Computed values

- ReNaSiO$_{6}$ [P$\bar{1}$]: r²SCAN cell volume per atom 15.3 A^3/atom
- VRuYO$_{6}$ [P$\bar{1}$]: r²SCAN cell volume per atom 11.4 A^3/atom
- Os$_{4}$NiWSc$_{2}$B$_{2}$ [P4/mbm]: r²SCAN cell volume per atom 13.2 A^3/atom
- Hf$_{3}$ScN$_{5}$ [P2$_{1}$/m]: r²SCAN cell volume per atom 11.7 A^3/atom